Calculated properties

formula & space group & theory & intrinsic spin Hall conductivity calculated with HSE06 [ħ/e S/cm] & unconventional spin Hall conductivity (HSE06, spin polarisation along the spin flow) [ħ/e S/cm] \\
\hline
Hf₂V₂C₃ & C2/m, monoclinic & HSE06, intrinsic part, bands filled at 300 K & -319 & 99 \\